Computed values

Formula & Symmetry & Case & Theory & Remark & Harmonic average of the effective mass of holes over crystal directions [m₀] \\
\hline
2H-CuGaO2 & P63/mmc, #194 & - & DFT (r2SCAN) & doubtful & 3.608 \\
HfTiFe3As2 & R3m & 2 + 2 superlattice & DFT-PBEsol & - & 0.533 \\
ClIO4Pb2Sb2 & Amm2, #38 & - & DFT-PBEsol & - & 2.059 \\
HfS4Ti & P-3m1, #164 & (1,1) superlattice & r2SCAN+D3(BJ) & - & 0.660 \\